DFT results

hexagonal VSi2, shear strain of +0.75% between the [11-20] and [1-100] directions by DFT (PBEsol) (remark: without LO-TO splitting) => highest phonon wavenumber at q = 0 (without LO–TO splitting) 427 cm^-1
MgZr2Rh in P4mm, at 1.5 GPa by r2SCAN meta-GGA (remark: without LO-TO splitting) => highest phonon wavenumber at q = 0 (without LO–TO splitting) 291 cm^-1
Si3C in C2/m, No. 12, -0.75% isotropic strain within the (001) plane by PET-OMat-S (machine-learned potential) (remark: without LO-TO splitting) => highest phonon wavenumber at q = 0 (without LO–TO splitting) 685 cm^-1
Ga6N2P3As in P3m1, No. 156 by MACE-MPA-0 (machine-learned potential) (remark: without LO-TO splitting) => highest phonon wavenumber at q = 0 (without LO–TO splitting) 504 cm^-1